TbY₂AuZn₂ (space group P-3m1, No. 164) / GGA-PBEsol / volume 22.1 Å³/atom
TiNb2 (space group Cmmm) / PET-OMat-S (machine-learned potential) / volume 17.9 Å³/atom
Lu₂Ag₂Se₃S (space group Cm, No. 8), at a pressure of 2 GPa / r²SCAN / lattice constant a 14.94 Å / lattice constant b 4.026 Å / lattice constant c 6.873 Å / density 7.363 g/cm³ / mean distance to the nearest neighbour 2.596 Å / mean distance from the Lu site to its 6 nearest neighbours 2.764 Å
BeO (space group P6₃/m, No. 176), at a pressure of 4.5 GPa / PET-OMat-S+D3(BJ) (machine-learned potential) / mean lattice thermal conductivity at 300 K 102.5 W/(m K) / lattice thermal conductivity across the c axis at 300 K 66.52 W/(m K) / lattice thermal conductivity along the c axis at 300 K 174.3 W/(m K) / mean lattice thermal conductivity at 300 K with a single isotope of each element 102.8 W/(m K) [lab value: BeO (P63mc) at ambient pressure: thermal conductivity = 2.1 W/(cm K) (ceramic, 98% BeO); BeO (bromellite, P63mc) at ambient pressure: thermal conductivity = 370 W/(m K) (in the basal plane)]
TiCr5Ga2 (space group P-4m2) / GGA-PBEsol / lowest optical phonon at the zone centre (negative if imaginary) 121.5 cm⁻¹
Nb₃VC₂N₂ (space group R-3m, No. 166) / GGA-PBEsol / bulk modulus 323 GPa
In₂NP (space group R3m, No. 160) / r²SCAN / density 5.607 g/cm³ / mean distance to the nearest neighbour 2.293 Å / lattice constant a 3.840 Å / lattice constant c 38.20 Å / mean distance from the In site to its first shell of neighbours 2.350 Å
Sc₂Rh₂Zn (space group Immm, No. 71) / MACE-MPA-0 (machine-learned potential) (remark: without LO-TO splitting) / highest zone-center phonon 242 cm-1
Y4P3Se (space group I4/mmm) / optB86b-vdW / volume 22.7 Å³/atom
CuGaAl (space group F-43m) / HSE / formation energy -0.14 eV/atom
TiAlO3 (space group R-3) / WC / density of states within about 0.2 eV of the Fermi level 0.392 states/eV per atom / spin polarisation near the Fermi level 98.45 % / largest spin moment on one atom 0.748 μB
KBiSSe (space group R3m, No. 160) / GGA-PBEsol (remark: without LO-TO splitting) / highest zone-center phonon 224 cm-1
Cs₂KNaOAt₂ (space group Immm, No. 71) / PET-MAD-S 1.6 (machine-learned potential) / elastic Debye temperature 107.6 K
Pb₆Bi₃IBr₂ (space group C2/m, No. 12) / GGA-PBEsol / volume 34.2 Å³/atom
HfZrSe₄ (space group C2/m, No. 12) / r2SCAN+rVV10 (remark: without LO-TO splitting) / highest zone-center phonon 242 cm-1
Pt₃Se₄Te₂ (space group P3m1, No. 156), at a pressure of 0.5 GPa / MN15-L / density of states within about 0.2 eV of the Fermi level 0.293 states/eV per atom
GaPd₂Cu (space group Fm-3m, No. 225) / r²SCAN / density of states within about 0.2 eV of the Fermi level 0.407 states/eV per atom / mean Fermi velocity 7.529 10⁵ m/s
L12 TaIr₃ / r2SCAN+rVV10 / density of states within about 0.2 eV of the Fermi level 0.309 states/eV per atom / mean Fermi velocity 6.662 10⁵ m/s
KCl₃ (space group R-3m, No. 166) / GGA-PBEsol / volume 38.4 Å³/atom
YAsTe (space group P4/nmm, No. 129), at a pressure of 3 GPa / r²SCAN / density of states within about 0.2 eV of the Fermi level 0.327 states/eV per atom
TaRuIrRh (space group Pmmm) / LAK / formation energy -0.57 eV/atom
fluorite-type PtSn2 (space group Fm-3m) / PET-OMAD-S (machine-learned potential) / formation energy -0.48 eV/atom
BSi₂P (space group I-42d, No. 122), +1.2% strain applied along the [100] axis / HSE / theoretical band gap 0.97 eV
ScAuGaAl4 (space group P4/mmm) / HSE / elastic constant C33 130.3 GPa / elastic constant C44 12.82 GPa / Poisson's ratio (Hill average) 0.363 / longitudinal speed of sound in a polycrystal 4.784 km/s / transverse speed of sound in a polycrystal 2.216 km/s / elastic Debye temperature 284.6 K
Mn₄Ni₄BiSb₃ (space group P-43m, No. 215) / PBEsol+DMFT / largest lasting moment of a d shell in the paramagnet 3.685 μB / largest instantaneous moment of a d shell 3.813 μB
Mo₂CuRh (space group P4/mmm, No. 123) / GGA-PBEsol / volume 13.8 Å³/atom
famatinite-type Cu₃AsSe₄ / HSE03 / volume 21.7 Å³/atom
InPO₄ (space group I4₁/amd, No. 141) / vdW-DF (remark: doubtful) / hole mass (harmonic mean over directions) 2.908 m_e
TaAlB4 (space group P6/mmm) / GGA-PBEsol / lowest optical phonon at the zone centre (negative if imaginary) 149.5 cm⁻¹
MgZnSn2Se3Te (space group Cm) / AM05 (remark: doubtful: the cell and its end members may not have kept one structure) / energy of mixing from Mg2Sn2Se3Te and Zn2Sn2Se3Te in the Cm structure 10.66 meV/atom
Sr₂AlAsO₆ (space group Fm-3m, No. 225) / r²SCAN / static dielectric constant 17.1
RbMgInF₄ (space group I4mm, No. 107) / GGA-PBEsol / lowest optical phonon at the zone centre (negative if imaginary) -50.08 cm⁻¹ / mean electronic relative permittivity 3.021 / long-wavelength refractive index (mean over directions) 1.738 / birefringence (extraordinary less ordinary index) -0.120